First-principles data

transition-state theory on ωB97M-V//r2SCAN+rVV10 predicts that the reaction O-H* + Ru(EtCp)2 → O-Ru(EtCp)* + EtCpH (Ru(EtCp)2 = bis(ethylcyclopentadienyl)ruthenium) at a full inhibitor layer of pivalic acid (bound by tBuCOOH + OH* → C5H9O2* + H2O; 2.8 per nm²), less one molecule per cell, on amorphous SiO2 with 4.1 OH/nm² (1.45 nm² cell, gas at 10 Pa) (remark: not checked against measurements; an unconfirmed saddle; one patch of a glass that a learned potential made; the slab has a lower form; with estimated vibrations) has a Arrhenius activation energy of the reaction from the adsorbed state (250 °C) of 2.32 eV, a log10 of the rate constant of the reaction from the adsorbed state in s⁻¹ (250 °C) of -11.3, a log10 of the reverse rate constant in s⁻¹ (250 °C) of 6.5 and a log10 of the reaction probability per collision (250 °C) of -20.3.
transition-state theory on optB88-vdW//r2SCAN+rVV10 gives the reaction Ru(PhEt)(Et-chd) → Ru(PhEt)* + Et-chd (Ru(PhEt)(Et-chd) = (1-ethyl-1,4-cyclohexadiene)(ethylbenzene)ruthenium) at a full inhibitor layer of butanal (bound by butanal → C4H8O*; 0.9 per nm²) on amorphous Si3N4 film surface with NH2 and NH site densities of 4.3 and 4.3 nm⁻², respectively (1.16 nm² cell, gas at 10 Pa) (remark: not checked against measurements; from a constrained structure, not a true saddle; its edge-sharing tetrahedra may be unusually reactive; one patch of a glass that a learned potential made; the slab has a lower form; with estimated vibrations) a Arrhenius activation energy of the reaction from the adsorbed state (250 °C) of 1.60 eV, a log10 of the rate constant of the reaction from the adsorbed state in s⁻¹ (250 °C) of 0.6 and a log10 of the reaction probability per collision (250 °C) of -14.7.
transition-state theory on HSE06-D3(BJ)//r2SCAN+rVV10 gives the reaction C3H7O* + H2 → iPrOH + H* at a full inhibitor layer of isopropanol (bound by iPrOH + OH* → C3H7O* + H2O; 3.6 per nm²) on amorphous Al2O3 with 7.2 OH/nm² (1.11 nm² cell, gas at 10 Pa) (remark: r2SCAN+rVV10 missed its lab check on layers' densities and losses; one patch of a glass that a learned potential made; the slab has a lower form) a Arrhenius activation energy of the reaction from the adsorbed state (250 °C) of 1.57 eV, a log10 of the rate constant of the reaction from the adsorbed state in s⁻¹ (250 °C) of -3.4, a log10 of the reverse rate constant in s⁻¹ (250 °C) of 12.7, a Arrhenius activation energy of desorption of the gaseous product (250 °C) of 0.83 eV, a log10 of the rate constant of desorption of the gaseous product in s⁻¹ (250 °C) of 10.1 and a log10 of the reaction probability per collision (250 °C) of -19.9.
transition-state theory on optB88-vdW//r2SCAN+rVV10 predicts that the reaction APTES → C9H22NO3Si* + H* (by C-H scission; APTES = (3-aminopropyl)triethoxysilane) on clean W(110) surface (1.13 nm² cell, gas at 10 Pa) (remark: r2SCAN+rVV10 missed its lab check on sticking probabilities; with estimated vibrations) has a Arrhenius activation energy of the reaction from the adsorbed state (250 °C) of 0.39 eV, a log10 of the rate constant of the reaction from the adsorbed state in s⁻¹ (250 °C) of 9.0, a log10 of the reverse rate constant in s⁻¹ (250 °C) of 3.4 and a log10 of the reaction probability per collision (250 °C) of 0.0.
transition-state theory on r2SCAN+rVV10 gives the reaction BuCCH → C6H9* + H* (by C-H scission; BuCCH = 1-hexyne) on clean Ru(0001) surface (1.01 nm² cell, gas at 10 Pa) (remark: this method missed its lab check on sticking probabilities) a Arrhenius activation energy of the reaction from the adsorbed state (250 °C) of 0.52 eV, a log10 of the prefactor of the reaction from the adsorbed state in s⁻¹ (250 °C) of 13.3, a log10 of the rate constant of the reaction from the adsorbed state in s⁻¹ (250 °C) of 8.3, a log10 of the reverse rate constant in s⁻¹ (250 °C) of 6.0 and a log10 of the reaction probability per collision (250 °C) of 0.0.